Calculated properties

1. diamond cubic Si (Fd-3m, cubic), B interstitial, charge +1: HSE06 (partly with r2SCAN force constants) + T-matrix (remark: not checked against measurements; from a small supercell, whose images affect the defect strongly) lowest resonant phonon-scattering frequency, sharp or broad, from the scattering phase shifts 6.1 THz
2. uncovered (111) face of CoSi2 with a terminal silicon–cobalt–silicon trilayer, W atom (bonded to O and 4 Cl, and to Si and Co of the surface) of intact adsorbed WOCl4, coverage 0.91 per nm²: r2SCAN on r2SCAN+rVV10 geometries (remark: partly dissociated, with a bond stretched by over 18%; at best metastable, as a reacted form is lower) ground-state q_Bader(W) 1.70 e, W Bader charge (core-hole state, incl. hole charge) 1.26 e, Bader electron gain ΔN of the adsorbate in response to core ionization (overestimates the transferred charge) 1.25
3. anatase TiO2 (I41/amd) with Zr on 6.25% of the Ti sites (1.8×10²¹ cm⁻³), periodic array of neutral dopants, at the undoped r2SCAN lattice, no spin-orbit coupling: r2SCAN meta-GGA (remark: not checked against measurements) free carriers per dopant in the host bands 0.00
4. bare Cu(111), reaction W(CO)5* → W(CO)4* + CO* (further dissociation; following W(CO)6 → W(CO)5* + CO*; the grafted W is bonded to four Cu of the surface), 0.88 nm² cell: transition-state theory on rev-vdW-DF2//r2SCAN+rVV10 (remark: not checked against measurements) common logarithm of the reaction rate constant over the barrier (s⁻¹) at T = 100 °C 2.5, common logarithm of the reaction rate constant over the barrier (s⁻¹) at T = 200 °C 4.7, common logarithm of the reaction rate constant over the barrier (s⁻¹) at T = 300 °C 6.1, common logarithm of the reaction rate constant over the barrier (s⁻¹) at T = 400 °C 7.1
5. CH3CHI adsorbed on Ru(0001) already carrying 2.9 CH2CHCH2 adsorbates per square nanometre, 1.02 nm² cell: rev-vdW-DF2 (remark: an adsorbed state may be short-lived) nearest-neighbour C_ads–Ru_surf distance 2.10 Å, nearest-neighbour I_ads–Ru_surf distance 2.73 Å, d(C–H) in the adsorbate 1.10 Å, carbon–carbon bond length in the adsorbate 1.52 Å, d(C–I) in the adsorbate 2.32 Å
6. SiO2 on Si0.5Ge0.5(001) with the in-plane lattice parameter of the Si0.5Ge0.5 fixed to that of Si, Si dangling bond (backed by two Si and one Ge, a centre of the Pb family) near the interface, 0.9 Å into the Si0.5Ge0.5 from interface 1, total charge 0, reaction: Si-H → H in one of that atom's back bonds: r2SCAN meta-GGA (remark: one path at one site in one model; only H's modes are counted, with one too many at the saddle; the same calculation in HSE06 missed its lab check) ZPE correction to Ea,fwd with ordinary hydrogen (protium) -0.002 eV, ΔZPE of the forward barrier for D -0.001 eV, ΔE_ZPE,rev (H) -0.010 eV, zero-point correction to the reverse barrier with deuterium -0.007 eV, change in reaction energy due to zero-point energy, for hydrogen 0.008 eV, difference in zero-point energy between products and reactants, with deuterium 0.006 eV
7. interstitial Cl in amorphous In-Zn oxide (In:Zn = 5:1), at a site where it rests at charge -1 as a chloride ion, with Cl bonded to In at 2.65 Å, In at 2.74 Å, In at 2.82 Å, In at 2.93 Å, Fermi level at the conduction band minimum, against ½Cl2: DD-PBE0 (remark: a learned potential made the glass; not checked against measurements; one site in one model; includes a lasting rearrangement of the glass) defect formation energy, q = -1 -0.15 eV
8. AlN (0001) face with adsorbed fluorine (F/top-layer Al atomic ratio = 0.75), C atom (bonded to 3 H and Al, and to Al of the surface; one of 2 alike) of intact adsorbed AlMe3, coverage 1.00 per nm²: HSE06 ΔSCF on r2SCAN+rVV10 geometries (remark: its lab check passed, but had no case like this; the slab has an unscreened polarization field; the slab's own field lowers the top's lines by roughly 0.55 eV against the substrate's; a bond of the surface opens) C 1s core-level binding energy (CLBE, from the surface's pre-adsorption vacuum level, aligned to one measured peak) 290.15 eV